Simulation summary

| compound | space group | functional | lowest optical-branch frequency at the BZ center (negative for an imaginary mode) [1/cm] |
|---|---|---|---|
| MgZn3Se2Te2 | P3m1 | vdW-DF-cx | 31.33 |